Calculated properties

RhYSi (#62) by isotropic Eliashberg theory in r2SCAN => T_c (iso. Eliashberg, r2SCAN, incl. any SOC correction) 0.3 K
RuRh8 (I4/mmm) by isotropic Eliashberg theory in r2SCAN => T_c (iso. Eliashberg, r2SCAN, incl. any SOC correction) 0.1 K